With HSE06, we obtain for AgSr2Sb in R-3m (remark: doubtful: it includes the strain energy of another functional's geometry) an enthalpy of formation of -0.76 eV/atom.

With r2SCAN, we obtain for IrAl2 in P-62m an enthalpy of formation of -0.83 eV/atom.

With HSE06, we obtain for ZrNb2Pt in P42/mmc (remark: doubtful: it includes the strain energy of another functional's geometry) an enthalpy of formation of -0.54 eV/atom.

Calculations on BeZnSi2Bi4 in I-4 with optB88-vdW yield an enthalpy of formation of 0.27 eV/atom.